crystal & symmetry & method & result \\
\hline
RbPd$_2$F$_5$ & Imma, no. 74 & r²SCAN & electron density of states mass 12 m_e; effective density of conduction states at 300 K 1e+21 per cm³; distance to the next conduction band of its spin 0.00 eV; hole mass 1.3 m_e; hole density of states mass 3.4 m_e; effective density of valence states at 300 K 1.6e+20 per cm³ \\
Zn$_2$SiO$_4$ & Pnma, no. 62 & r²SCAN & electron density of states mass 0.34 m_e; effective density of conduction states at 300 K 5.1e+18 per cm³; distance to the next conduction band 1.77 eV; hole mass 2.7 m_e; hole density of states mass 8.1 m_e; effective density of valence states at 300 K 5.8e+20 per cm³ \\
Na$_2$C$_3$O$_2$ & C2/c, no. 15 & r²SCAN & electron density of states mass 3.4 m_e; effective density of conduction states at 300 K 1.6e+20 per cm³; distance to the next conduction band 0.65 eV; hole mass 20 m_e; hole density of states mass 25 m_e; effective density of valence states at 300 K 3.2e+21 per cm³ \\
Li$_2$TiS$_3$ & C2/m, no. 12 & r²SCAN & electron density of states mass 1.7 m_e; effective density of conduction states at 300 K 5.7e+19 per cm³; distance to the next conduction band 0.06 eV; hole mass 0.63 m_e; hole density of states mass 1.2 m_e; effective density of valence states at 300 K 3.3e+19 per cm³ \\